Simulation summary

Calculations on orthorhombic Sr1 Zn3 [No. 59] with r2SCAN+SOC yield a formation energy per atom of -0.23 eV per atom.

With PBEsol, we obtain for orthorhombic Ag1 Se3 Sn2 [No. 71] a formation energy per atom of -0.34 eV per atom.

With PBEsol, we obtain for InGa4AsSb4 [Cm] a formation energy per atom of -0.13 eV per atom.

Calculations on RbLiO [Pnma] with WC (remark: doubtful: it includes the strain energy of another functional's geometry) yield a formation energy per atom of -1.52 eV per atom.

With N12, we obtain for monoclinic Ga2 In3 N2 Sb3 [No. 5] a formation energy per atom of 0.11 eV per atom.

Calculations on hexagonal P2 Pd1 W1 [No. 194] with PBEsol yield a formation energy per atom of -0.46 eV per atom.

With PET-OMat-S (machine-learned potential), we obtain for orthorhombic Ca2 Se2 Si1 Te2 [No. 65] a formation energy per atom of -0.92 eV per atom.

With PET-MAD-S 1.6 (machine-learned potential), we obtain for BC2V6 [R-3] a formation energy per atom of -0.47 eV per atom.